Simulation summary

Q: What does r2SCAN molecular dynamics give for one impact of a neutral 5 eV H atom on rearranged form of amorphous Si3N4 with F and NH (incident along the normal, on a line that passes 1.77 Å from H 0.7 Å above the top and 1.30 Å from N at the top, slab at 0 K) (remark: one trajectory, not a mean; a learned potential made the glass)?
A: The energy of the most energetic N recoil in the target is 0.09 eV, the energy of the most energetic F recoil in the target is 0.04 eV and the energy of the most energetic H recoil in the target is 0.07 eV.